{"compound": "Mg2YPd4Al", "space_group": "R-3m", "system": "(11-20) surface, 6.8 Å film", "method": "PET-OMat-S (machine-learned potential)", "surface energy [J m⁻²]": 0.97}
{"compound": "NbAu2", "space_group": "P6/mmm", "system": "Pd substituting for Au, 1 in 18", "method": "hybrid DFT (HSE06)", "DOS within ~0.4 eV of E_F [states/eV per atom]": 0.245}
{"compound": "HfTiN", "space_group": "C2/m", "system": "(001) face, 4.8 Å thick layer", "method": "SevenNet-l3i5 (machine-learned potential)", "surface energy [J m⁻²]": 1.00}
{"compound": "MgY2S4", "space_group": "Cmc21", "system": "neutral Y vacancy (6-fold site), 28-atom cell, from the pure elements", "method": "PET-OMat-S (machine-learned potential)", "ΔE_f [eV]": 8.69}